Calculated properties

[DFT (r2SCAN)] Pd₂LaAs₂ in P4/nmm, no. 129: states at the Fermi level = 0.32 per eV per atom
[DFT (r2SCAN)] In₄Co₂Hf₅ in Pbam, no. 55: states at Fermi level with spin-orbit coupling = 0.22 per eV per atom
[r2SCAN+rVV10] Cs3TbEr2Se6 in C2/m: electron mass (along a) = 0.42 m_e, electron mass (along b) = 0.42 m_e, electron mass (normal to the ab plane) = 0.55 m_e
[DFT (r2SCAN)] BaPd2F8 in C2/m: largest spin moment within a sphere = 0.53 μB
[r2SCAN+rVV10] YTl₂KBr₆ in R3, no. 146: electron density of states mass = 7.9 m_e, effective density of conduction states at 300 K = 5.6e+20 per cm³, distance to the next conduction band = 0.10 eV, hole mass = 5.6 m_e, hole density of states mass = 5.9 m_e, effective density of valence states at 300 K = 3.6e+20 per cm³
[DFT (r2SCAN)] ScNiLaS₃ in P2₁/m, no. 11: states at the Fermi level per eV per atom of its element (La 5d) = 0.18, states at the Fermi level per eV per atom of its element (La 4f) = 0.042, states at the Fermi level per eV per atom of its element (Ni 3d) = 0.44, states at the Fermi level per eV per atom of its element (Sc 3d) = 0.20, states at the Fermi level per eV per atom of its element (S 3p) = 0.052
[DFT (r2SCAN)] ZnCe₂SrN₄ in Cmcm, no. 63: mean Bader charge (Sr) = 1.51 e, mean Bader charge (Ce) = 2.00 e, mean Bader charge (Zn) = 0.91 e, mean Bader charge (N) = -1.61 e
[r2SCAN+rVV10] VHg₂CsBr₈ in P1̄, no. 2: electron density of states mass = 14 m_e, effective density of conduction states at 300 K = 1.4e+21 per cm³, distance to the next conduction band of its spin = 0.81 eV, hole mass = 7.4 m_e, hole density of states mass = 4.6 m_e, effective density of valence states at 300 K = 2.5e+20 per cm³
[DFT (r2SCAN)] Rh₃Ru₂FeTi₂B₂ in Pbam, no. 55: states at the Fermi level = 0.29 per eV per atom
[r2SCAN+U+rVV10] MnZnRbCl₅ in C2/c, no. 15: distance to the next valence band of its spin = 0.00 eV
[DFT (r2SCAN)] GaRhBa in P2₁3, no. 198: colour CIELAB (L*) = 78, colour CIELAB (a*) = -2, colour CIELAB (b*) = 5, colour CIELAB (C*) = 5
[DFT (r2SCAN)] Zn₅Ir₂La₅ in C2/m, no. 12: calculated band gap with spin-orbit coupling = 0.00 eV